Calculated properties

According to rev-vdW-DF2//r²SCAN+rVV10, the reaction HBr(g) → Br(surface) + 1/2 H2(g) on Br/Rh(111) with 12.1 Br atoms nm⁻² adsorbed on the originally clean surface (surface unit cell of 0.75 nm²) (remark: r2SCAN+rVV10 missed its lab check; a rebuilt layer, which a real surface needn't reach; r2SCAN+rVV10's magnetism here may be an artefact) has a cumulative average reaction energy up to this coverage, starting from zero of -0.78 eV.
At the RPBE//r²SCAN+rVV10 level, the reaction 1/2 S2(g) → S(surface) on CoSi2(111) (Si/Co/Si trilayer termination) + 3.6 S/nm² (adsorbed on the bare surface) (surface unit cell of 1.10 nm²) (remark: not checked against measurements; a rebuilt layer, which a real surface needn't reach) shows a cumulative average reaction energy up to this coverage, starting from zero of -1.54 eV and an interval-averaged reaction energy (coverage from 0.9/nm² to the current coverage) of -1.56 eV.
At the HSE06//r²SCAN+rVV10 level, the reaction H(surface) + HBr(g) → Br(surface) + H2(g) on H-terminated Ge(110) surface, one H atop each top Ge atom, after Br substitution of 4.4 H nm⁻² (surface unit cell of 1.36 nm²) (remark: r2SCAN+rVV10 missed its lab check on metals) shows a cumulative average reaction energy up to this coverage, starting from zero of -0.59 eV and an interval-averaged reaction energy (coverage from 2.2/nm² to the current coverage) of -0.52 eV.
According to r²SCAN+rVV10, the reaction O(surface) + Cl2(g) → 2 Cl(surface) + 1/2 O2(g) on bare m-ZrO2(001) in a rearranged geometry after 1:2 exchange of oxygen for chlorine at 5.6 O sites/nm² (surface unit cell of 1.07 nm²) (remark: not checked against measurements; a rebuilt layer, which a real surface needn't reach) has a cumulative average reaction energy up to this coverage, starting from zero of -0.86 eV.
According to HSE06//r²SCAN+rVV10, the reaction O(surface) + 2 HF(g) → 2 F(surface) + H2O(g) on initially clean rutile SnO2(110) with 0.8 O atoms per nm² each replaced by 2 F atoms (surface unit cell of 1.29 nm²) (remark: not checked against measurements; sensitive to the slab's thickness) has a cumulative average reaction energy up to this coverage, starting from zero of -1.90 eV.
According to RPBE//r²SCAN+rVV10, the reaction HCl(g) → HCl(surface, split or whole) on initially bare anatase TiO2(101), after adsorbing 7.8 HCl per nm² (1.16 nm² cell) (remark: not checked against measurements; a rebuilt layer, which a real surface needn't reach) has a cumulative average reaction energy up to this coverage, starting from zero of -0.32 eV and an interval-averaged reaction energy (coverage from 5.2/nm² to the current coverage) of 0.03 eV.
According to HSE06//r²SCAN+rVV10, the reaction H(surface) + HBr(g) → Br(surface) + H2(g) on Br-substituted H/4H-SiC(000-1) (one H atop each outermost C, 12.2 H per nm² replaced) (surface unit cell of 0.98 nm²) (remark: r2SCAN+rVV10 missed its lab check on metals; a rebuilt layer, which a real surface needn't reach; on the hexagonally stacked one of this polytype's two terraces) has a cumulative average reaction energy up to this coverage, starting from zero of 1.65 eV and an interval-averaged reaction energy (coverage from 9.2/nm² to the current coverage) of 1.77 eV.
At the r²SCAN+rVV10 level, the reaction 1/2 Br2(g) → Br(surface) on Br/Ru(10-10) with 4.4 Br atoms nm⁻² adsorbed on the originally clean surface (surface unit cell of 0.92 nm²) (remark: this method missed its lab check; r2SCAN+rVV10's magnetism here may be an artefact) shows a cumulative average reaction energy up to this coverage, starting from zero of -2.75 eV and an interval-averaged reaction energy (coverage from 2.2/nm² to the current coverage) of -2.78 eV.
At the rev-vdW-DF2//r²SCAN+rVV10 level, the reaction 1/2 H2(g) → H(surface) on monolayer MoS2, after adsorbing 1.4 H per nm² (1.40 nm² cell) (remark: not checked against measurements) shows a cumulative average reaction energy up to this coverage, starting from zero of 1.30 eV.
According to r²SCAN+rVV10, the reaction HF(g) → HF(surface, split or whole) on α-quartz SiO2(10-10) with 7.6 vicinal silanols per nm², after adsorbing 6.1 HF per nm² (surface unit cell of 1.31 nm²) (remark: not checked against measurements) has a cumulative average reaction energy up to this coverage, starting from zero of -0.84 eV and an interval-averaged reaction energy (coverage from 4.6/nm² to the current coverage) of -0.80 eV.
According to rev-vdW-DF2//r²SCAN+rVV10, the reaction NH3(g) → N(surface) + 3/2 H2(g) on N/Ag(111) with 10.4 N atoms nm⁻² adsorbed on the originally clean surface (surface unit cell of 0.86 nm²) (remark: r2SCAN+rVV10 missed its lab check; a rebuilt layer, which a real surface needn't reach) has a cumulative average reaction energy up to this coverage, starting from zero of 3.38 eV.
At the RPBE//r²SCAN+rVV10 level, the reaction HF(g) → F(surface) + 1/2 H2(g) on F/Cu(100) with 23.7 F atoms nm⁻² adsorbed on the originally clean surface (surface unit cell of 1.01 nm²) (remark: r2SCAN+rVV10 missed its lab check; a rebuilt layer, which a real surface needn't reach) shows a cumulative average reaction energy up to this coverage, starting from zero of 0.48 eV.